Computed values

compound  symmetry  case  theory  EA [eV]  experiment
TiO2-II  Pbcn  (010) surface, 11.0 Å film  PBEsol  4.49  TiO2 (rutile, P42/mnm): electron affinity = 4 eV (single crystal, derived from Au barrier height, assuming effective mass 9 m0, Au Schottky barrier)
BiSbI₆  R3, no. 146  2D slab, 1 layer  PBE+D3  3.90  -